First-principles data

Calculations on the breaking of the Zr-O bond in a cluster model of ZrO2, Zr(OH)2F-OZr(OH)3, on reaction with HF2⁻ in the aqueous phase (3 additional explicit water molecules, 1 M etchant, pathway in which the metal first binds the incoming group) with PBE0-D3(BJ)/SMD//B3LYP-D4 (remark: this method missed its lab check; includes the metal's uptake of water; the metal may hold too few waters; forms with a further bridge, which can be much lower, were left out) yield a G_rel of the reactant complex (RC) at 25 °C, with the infinitely separated reactants set to zero of -43.6 kJ mol⁻¹, a G(TS1) − G(separated reactants) for Zr–F formation at 25 °C of -26.6 kJ mol⁻¹, a relative Gibbs energy of intermediate 1 (bond intact, new group other than H2O on the metal center, 25 °C, separated reactants = 0) of -93.5 kJ mol⁻¹, a ΔG(separated reactants → transition state 2) for forming the Zr–F bond at 25 °C of -61.7 kJ mol⁻¹, a ΔG(IM2) relative to isolated reactants (bond unbroken, new metal-bound group other than H₂O, T = 25 °C) of -126.6 kJ mol⁻¹ and a ΔG(TS3, Zr–O cleavage) vs. separated reactants at 25 °C of -75.3 kJ mol⁻¹.
Calculations on reacted H2 (split into 2 × H (on Cu)) on clean (111) surface of copper (surface coverage 1.14 nm⁻²) with r2SCAN on r2SCAN+rVV10 geometries (remark: other products may be lower) yield a work function with the adsorbate present of 4.82 eV.
With PBEsol, we obtain for a 6-atom Sn cluster on bare cubic TaN(100), distorted (lowest flat-lying form) (remark: a soft, vacancy-free slab, unlike the real crystal) a shortest Sn-Sn distance in the cluster of 2.85 angstrom, a distance to the nearest surface N atom of 2.30 angstrom, a net Bader charge of the cluster of -0.50 e, a total Hirshfeld spin moment of the cluster of 0.0 μB and an adhesion energy relative to the free cluster frozen in its supported geometry (positive = bound) of 9.14 eV.
With r2SCAN, we obtain for an O atom (bonded to 3 In and 1 Zn; 3.42 Å from the defect) at an O vacancy holding one H (charge -1; as H on metal; the missing O was bonded to 3 In and 1 Zn; nearest metals In at 1.9 Å, Zn at 2.3 Å, In at 2.3 Å, In at 2.5 Å and In at 3.7 Å) in a-In–Ga–Zn–O with cation ratio In:Ga:Zn = 5:1:3 (remark: such values missed their lab check; a learned potential made the glass; it may ionize in a larger cell; metals trap two of the electrons, and in HSE06 such forms are almost never as stable as charge +1) a ¹⁷O NMR quadrupolar coupling parameter C_Q of 0.49 MHz and an electric field gradient asymmetry parameter of 0.40.
Calculations on the gas-phase reaction Hf(CH3O)3Cp + HOSiH2OSiH2OH → Hf(OSiH2OSiH2OH)(CH3O)2Cp + CH3OH (path: direct proton transfer from the second OH; second reactant: a molecular model of a pair of neighbouring silanols; surface modeled: silica) with transition-state theory with Eckart tunneling on PW6B95-D3(BJ)//ωB97X-D3(BJ) (remark: not checked against measurements; overstated, as the saddle lies below the reactants) yield a common logarithm of the high-pressure limiting rate coefficient in cm³ molecule⁻¹ s⁻¹ at 100 °C of -11.7, a common logarithm of the high-pressure limiting rate coefficient in cm³ molecule⁻¹ s⁻¹ at 200 °C of -13.1, a common logarithm of the high-pressure limiting rate coefficient in cm³ molecule⁻¹ s⁻¹ at 300 °C of -14.0 and a common logarithm of the high-pressure limiting rate coefficient in cm³ molecule⁻¹ s⁻¹ at 400 °C of -14.6.
With rev-vdW-DF2, we obtain for substitutional Ru at the Sc site 4.9 Å below the Al/Sc-terminated Al3Sc(111) surface a perpendicular height of ruthenium measured from the outermost atoms of the clean surface of -4.74 angstrom, an off-site relaxation distance of ruthenium of 0.46 angstrom, a nearest-neighbor Ru–Al distance of 2.55 angstrom, a QTAIM charge of Ru of -2.34 e and a max. host atom displacement of 0.16 angstrom.
With r2SCAN+rVV10, we obtain for Sc- and Ta-codoped o-Hf0.5Zr0.5O2 (Pca2₁), Sc at 3.12% and Ta at 3.12% of the cation sublattice (zero pressure, one Hf15Zr15ScTaO64 SQS) a unit-cell volume per cation site of 33.38 Å3 and a mean polar displacement of the anions from their fluorite sites of 0.287 angstrom.
With ωB97M-V//PBE0-D3(BJ), we obtain for the gas-phase reaction PbH → Pb + H (remark: spin-orbit coupling is treated only roughly) a bond dissociation enthalpy (BDE) at 298 K of 181.1 kJ mol⁻¹, a free energy change ΔG for the reaction at 298 K, 1 bar of 160 kJ mol⁻¹, a free energy change ΔG for the reaction at 500 K, 1 bar of 146 kJ mol⁻¹ and a free energy change ΔG for the reaction at 700 K, 1 bar of 130 kJ mol⁻¹.